Q: What does WC give for tetragonal FeInAl₂ (I4/mmm)?
A: The net moment is 0.00 μB per atom.

Q: What does GGA-PBEsol give for T2-MgAl₂C₂?
A: The elastic constant C33 is 229.5 GPa, the elastic constant C44 is 89.89 GPa, the Poisson's ratio (Hill average) is 0.221, the longitudinal speed of sound in a polycrystal is 9.441 km/s, the transverse speed of sound in a polycrystal is 5.648 km/s and the elastic Debye temperature is 827.0 K.